Calculated properties

With r2SCAN+D3(BJ), we obtain for TiSeS in P-4m2, tetragonal an elastic constant C33 of 28.19 GPa, an elastic constant C44 of 8.49 GPa and a Poisson's ratio (Hill average) of 0.283. With PBEsol, we obtain for Co3Ti2Si in P63/mmc, hexagonal an elastic constant C33 of 403.0 GPa, an elastic constant C44 of 55.71 GPa, a Poisson's ratio (Hill average) of 0.307, a longitudinal speed of sound in a polycrystal of 7.117 km/s, a transverse speed of sound in a polycrystal of 3.756 km/s and an elastic Debye temperature of 547.3 K. With r²SCAN, we obtain for RuHf2Ge2 in P4/mbm, tetragonal an elastic constant C33 of 253.4 GPa, an elastic constant C44 of 105.9 GPa, a Poisson's ratio (Hill average) of 0.300, a longitudinal speed of sound in a polycrystal of 4.903 km/s, a transverse speed of sound in a polycrystal of 2.619 km/s and an elastic Debye temperature of 338.6 K. With PBEsol, we obtain for RhLa3Se2 in I4/mmm, tetragonal an elastic constant C33 of 162.9 GPa, an elastic constant C44 of 25.26 GPa, a Poisson's ratio (Hill average) of 0.307, a longitudinal speed of sound in a polycrystal of 4.054 km/s, a transverse speed of sound in a polycrystal of 2.140 km/s and an elastic Debye temperature of 237.8 K. With r²SCAN, we obtain for SnIn2Pd4Ca in R-3m, rhombohedral an elastic constant C33 of 135.0 GPa, an elastic constant C44 of 20.65 GPa, a Poisson's ratio (Hill average) of 0.373, a longitudinal speed of sound in a polycrystal of 3.908 km/s, a transverse speed of sound in a polycrystal of 1.759 km/s and an elastic Debye temperature of 223.5 K. With r²SCAN, we obtain for Cu3Ru2 in R-3m, rhombohedral an elastic constant C33 of 334.7 GPa, an elastic constant C44 of 69.69 GPa, a Poisson's ratio (Hill average) of 0.314, a longitudinal speed of sound in a polycrystal of 5.596 km/s, a transverse speed of sound in a polycrystal of 2.917 km/s and an elastic Debye temperature of 417.6 K. With PBEsol, we obtain for RbKSnCl6 in I-4 an elastic constant C33 of 16.36 GPa, an elastic constant C44 of 3.93 GPa, a Poisson's ratio (Hill average) of 0.331, a longitudinal speed of sound in a polycrystal of 2.449 km/s, a transverse speed of sound in a polycrystal of 1.231 km/s and an elastic Debye temperature of 134.9 K. Calculations on SnHf2 in P63/mmc, hexagonal with r²SCAN yield an elastic constant C33 of 252.8 GPa, an elastic constant C44 of 49.85 GPa, a Poisson's ratio (Hill average) of 0.286, a longitudinal speed of sound in a polycrystal of 4.034 km/s, a transverse speed of sound in a polycrystal of 2.209 km/s and an elastic Debye temperature of 264.5 K. With r²SCAN, we obtain for PdTiGe in P-6m2, hexagonal an elastic constant C33 of 221.8 GPa, an elastic constant C44 of 57.07 GPa, a Poisson's ratio (Hill average) of 0.328, a longitudinal speed of sound in a polycrystal of 5.450 km/s, a transverse speed of sound in a polycrystal of 2.757 km/s and an elastic Debye temperature of 370.3 K. With PBEsol, we obtain for β-Ni4Mo an elastic constant C33 of 339.4 GPa, an elastic constant C44 of 147.9 GPa, a Poisson's ratio (Hill average) of 0.320, a longitudinal speed of sound in a polycrystal of 6.323 km/s, a transverse speed of sound in a polycrystal of 3.250 km/s and an elastic Debye temperature of 484.0 K. With rVV10, we obtain for COS in R3m an elastic constant C33 of 38.36 GPa, an elastic constant C44 of 2.62 GPa and a Poisson's ratio (Hill average) of 0.286. With SG4, we obtain for Bi2Pb5OSe in P4/mmm, tetragonal an elastic constant C33 of 109.1 GPa, an elastic constant C44 of 7.00 GPa, a Poisson's ratio (Hill average) of 0.357, a longitudinal speed of sound in a polycrystal of 2.737 km/s, a transverse speed of sound in a polycrystal of 1.291 km/s and an elastic Debye temperature of 140.9 K. With PBEsol, we obtain for Y2NOCl in P3m1, trigonal an elastic constant C33 of 108.5 GPa, an elastic constant C44 of 35.54 GPa, a Poisson's ratio (Hill average) of 0.303, a longitudinal speed of sound in a polycrystal of 5.385 km/s, a transverse speed of sound in a polycrystal of 2.861 km/s and an elastic Debye temperature of 368.9 K. With r²SCAN, we obtain for Fr3HBr2 in P-3m1 an elastic constant C33 of 14.80 GPa, an elastic constant C44 of 8.71 GPa, a Poisson's ratio (Hill average) of 0.289, a longitudinal speed of sound in a polycrystal of 1.814 km/s, a transverse speed of sound in a polycrystal of 0.988 km/s and an elastic Debye temperature of 91.41 K. Calculations on wurtzite BeTe in P63mc with WC yield an elastic constant C33 of 138.4 GPa, an elastic constant C44 of 33.00 GPa, a Poisson's ratio (Hill average) of 0.227, a longitudinal speed of sound in a polycrystal of 4.712 km/s, a transverse speed of sound in a polycrystal of 2.799 km/s and an elastic Debye temperature of 328.8 K. With PBEsol, we obtain for Cd2Ba2AsSbF2 in P4mm, tetragonal an elastic constant C33 of 53.77 GPa, an elastic constant C44 of 28.31 GPa, a Poisson's ratio (Hill average) of 0.271, a longitudinal speed of sound in a polycrystal of 3.555 km/s, a transverse speed of sound in a polycrystal of 1.994 km/s and an elastic Debye temperature of 229.8 K. Calculations on Sc4Sb2PSe in P4/mmm, tetragonal with r²SCAN yield an elastic constant C33 of 184.4 GPa, an elastic constant C44 of 38.94 GPa, a Poisson's ratio (Hill average) of 0.238, a longitudinal speed of sound in a polycrystal of 5.522 km/s, a transverse speed of sound in a polycrystal of 3.238 km/s and an elastic Debye temperature of 378.0 K. With r²SCAN, we obtain for Ga2Al5P4Bi3 in R3m, rhombohedral an elastic constant C33 of 133.8 GPa, an elastic constant C44 of 30.10 GPa, a Poisson's ratio (Hill average) of 0.264, a longitudinal speed of sound in a polycrystal of 4.746 km/s, a transverse speed of sound in a polycrystal of 2.687 km/s and an elastic Debye temperature of 304.3 K. Calculations on Ga4AgCuNi6 in I4/mmm, tetragonal with PBEsol yield an elastic constant C33 of 183.3 GPa, an elastic constant C44 of 102.7 GPa, a Poisson's ratio (Hill average) of 0.389, a longitudinal speed of sound in a polycrystal of 4.981 km/s, a transverse speed of sound in a polycrystal of 2.124 km/s and an elastic Debye temperature of 312.5 K. Calculations on Tl3ClBr2 in P-3m1, trigonal with HSEsol+SOC yield an elastic constant C33 of 25.34 GPa, an elastic constant C44 of 14.04 GPa, a Poisson's ratio (Hill average) of 0.349, a longitudinal speed of sound in a polycrystal of 2.184 km/s, a transverse speed of sound in a polycrystal of 1.052 km/s and an elastic Debye temperature of 108.4 K. Calculations on SnBa2Te3 in P-3m1, trigonal with HSE06 yield an elastic constant C33 of 49.49 GPa, an elastic constant C44 of 28.97 GPa, a Poisson's ratio (Hill average) of 0.253, a longitudinal speed of sound in a polycrystal of 3.262 km/s, a transverse speed of sound in a polycrystal of 1.877 km/s and an elastic Debye temperature of 181.8 K. With r²SCAN, we obtain for CuAg2Sc3 in P-3m1, trigonal an elastic constant C33 of 153.3 GPa, an elastic constant C44 of 31.73 GPa, a Poisson's ratio (Hill average) of 0.331, a longitudinal speed of sound in a polycrystal of 4.762 km/s, a transverse speed of sound in a polycrystal of 2.392 km/s and an elastic Debye temperature of 299.4 K. Calculations on AlW4Mo5 in P4/mmm, tetragonal with PBEsol yield an elastic constant C33 of 393.8 GPa, an elastic constant C44 of 94.59 GPa, a Poisson's ratio (Hill average) of 0.310, a longitudinal speed of sound in a polycrystal of 5.577 km/s, a transverse speed of sound in a polycrystal of 2.925 km/s and an elastic Debye temperature of 391.5 K. With r²SCAN, we obtain for GaAu3Te4 in I-42m, tetragonal an elastic constant C33 of 71.24 GPa, an elastic constant C44 of 18.23 GPa and a Poisson's ratio (Hill average) of 0.406.